Simulation summary

| Formula | System | Functional | Remark | Result |
|---|---|---|---|---|
| gas-phase reaction AlH2(EtCp) → AlH + EtCpH | EtCpH: 1-ethylcyclopentadiene | optB88-vdW//PBE0-D3(BJ) | not checked against measurements | reaction enthalpy at 298 K 189.9 kJ mol⁻¹ |
| gas-phase reaction SiCl3OH → SiCl2OH + Cl | - | ωB97M(2)//PBE0-D3(BJ) | not checked against measurements | reaction enthalpy at 298 K 469.8 kJ mol⁻¹ |
| the gas-phase reaction IrCl(CO)2 + H2 → IrH(CO)2 + HCl | - | PBE0-D3(BJ) | not checked against measurements | reaction enthalpy at 298 K 104.1 kJ mol⁻¹; entropy change of the reaction at 298 K and 1 bar 33 J/(mol K) |
| the gas-phase ligand exchange Ru(C2H5)Cp(CO)2 + Al(CH3)2Cl → RuCpCl(CO)2 + Al(C2H5)(CH3)2 | - | ωB97M-V//ωB97X-D3(BJ) | not checked against measurements | enthalpy of reaction at 298 K 83.9 kJ mol⁻¹; Gibbs free energy of the products relative to the reactants at 100 °C and 1 bar 79.0 kJ mol⁻¹; Gibbs free energy of the products relative to the reactants at 200 °C and 1 bar 78.1 kJ mol⁻¹; Gibbs free energy of the products relative to the reactants at 300 °C and 1 bar 77.2 kJ mol⁻¹; Gibbs free energy of the products relative to the reactants at 400 °C and 1 bar 76.3 kJ mol⁻¹ |
| gas-phase reaction MoF6 + SiH(NH2)3 → MoHF5 + SiF(NH2)3 | second reactant: a molecular model of a hydride on nitride; surface modeled: silicon nitride | CCSD(T)//ωB97X-D3(BJ) | not checked against measurements | enthalpy of reaction at 298 K -58.7 kJ mol⁻¹ |
| gas-phase reaction Al(C2H5)2(dmap) → Al(CH3N(CH2)CH2CH(CH3)O)(C2H5) + C2H6 | dmap: 1-dimethylamino-2-propoxide | r²SCAN-D4//PBE0-D3(BJ) | not checked against measurements | reaction enthalpy at 298 K 92.7 kJ mol⁻¹ |
| the gas-phase ligand exchange RuF5 + AlH3 → RuHF4 + AlH2F | - | PBE0-D3(BJ)//ωB97X-D3(BJ) | not checked against measurements | enthalpy of reaction at 298 K -268.5 kJ mol⁻¹ |
| bimolecular gas-phase exchange MoO$_{2}$Br$_{2}$ + Si$_{2}$H$_{6}$ → MoH(O)$_{2}$Br + SiH$_{3}$SiH$_{2}$Br | - | ωB97M-V//ωB97X-D3(BJ) | not checked against measurements | enthalpy of reaction at 298 K 40.6 kJ mol⁻¹; Gibbs free energy of the products relative to the reactants at 100 °C and 1 bar 31.2 kJ mol⁻¹; Gibbs free energy of the products relative to the reactants at 200 °C and 1 bar 28.7 kJ mol⁻¹; Gibbs free energy of the products relative to the reactants at 300 °C and 1 bar 26.2 kJ mol⁻¹; Gibbs free energy of the products relative to the reactants at 400 °C and 1 bar 23.6 kJ mol⁻¹ |
| gas-phase insertion Al(CH3CH(CH3)O)(CH3)2 + SiH2 → Al(CH3CH(CH3)O)(SiH2CH3)(CH3) | - | r²SCAN-D4//ωB97X-D3(BJ) | - | enthalpy of reaction at 298 K -241.4 kJ mol⁻¹ |
| gas-phase reaction HfI4 + SiF(OSiH3)3 → HfFI3 + SiI(OSiH3)3 | second reactant: a molecular model of a fluoride; surface modeled: silica | PW6B95-D3(BJ)//ωB97X-D3(BJ) | not checked against measurements | enthalpy of reaction at 298 K 41.1 kJ mol⁻¹ |
| gas-phase reaction Hf(N(CH3)2)3Cp + cyclo[NHSiH2NHSiH2] → Hf(cyclo[NSiH2NHSiH2])(N(CH3)2)3 + CpH | second reactant: a molecular model of a silazane ring of two Si; surface modeled: silicon nitride | ωB97M-V//ωB97X-D3(BJ) | not checked against measurements; a structure keeps a stray imaginary mode | enthalpy of reaction at 298 K 51.1 kJ mol⁻¹; Gibbs free energy of the products relative to the reactants at 100 °C and 1 bar 41.2 kJ mol⁻¹; Gibbs free energy of the products relative to the reactants at 200 °C and 1 bar 39.7 kJ mol⁻¹; Gibbs free energy of the products relative to the reactants at 300 °C and 1 bar 38.5 kJ mol⁻¹; Gibbs free energy of the products relative to the reactants at 400 °C and 1 bar 37.5 kJ mol⁻¹ |
| gas-phase reaction CH3CH2CH2N(CH3)CH3 → HN(CH3)2 + CH3CHCH2 | - | ωB97M-V//PBE0-D3(BJ) | not checked against measurements | reaction enthalpy at 298 K 75.9 kJ mol⁻¹ |
| gas-phase oxidative addition IrCp(CO) + Si2H6 → Ir(SiH3)2Cp(CO) | - | PW6B95-D3(BJ)//ωB97X-D3(BJ) | the same calculation in ωB97M-V missed its lab check on transition metals' reaction enthalpies; strong spin-orbit coupling is left out | enthalpy of reaction at 298 K -339.2 kJ mol⁻¹ |
| the gas-phase reaction CH3CH(CH3)NC(CH3)NC(CH3)CH3 → CH3C(CH3)NC(CH3)NH + CH3CHCH2 | - | PBE0-D3(BJ) | not checked against measurements | reaction enthalpy at 298 K 91.3 kJ mol⁻¹; Δ$_{r}$S(298 K, 1 bar) 182 J/(mol K) |
| gas-phase reaction Zr(NEt2)4 + HF → ZrF(NEt2)3 + HNEt2 | - | PBE0-D3(BJ) | not checked against measurements | reaction enthalpy at 298 K -124.3 kJ mol⁻¹; entropy change of the reaction at 298 K and 1 bar 27 J/(mol K) |
| gas-phase abstraction Ni(tmeda)Cl2 + CH3 → Ni(tmeda)Cl + CH3Cl | tmeda: tetramethylethylenediamine | PW6B95-D3(BJ)//ωB97X-D3(BJ) | the same calculation in ωB97M-V missed its lab check on transition metals' reaction enthalpies | enthalpy of reaction at 298 K -8.7 kJ mol⁻¹ |